Computed values

Crystal & Theory & Remark & Rate per path of descending the step by exchange (25 °C) [s⁻¹] & Rate per path of descending the step by exchange (100 °C) [s⁻¹] & Rate per path of descending the step by exchange (250 °C) [s⁻¹] & Rate per path of descending the step by exchange (400 °C) [s⁻¹] \\
\hline
a single Ta adatom at an A step (with a square microfacet) of Cu(111) & transition-state theory on r2SCAN+rVV10 & this method missed its lab check on barriers; the adatom is metastable, as it's lower once it enters or rearranges the surface; functionals disagree on its spin; the prefactor is assumed, and may be tenfold off; only a scale, as the barrier is under 3 kT & 3.8e+11 & 5.1e+11 & 7.1e+11 & 8.5e+11 \\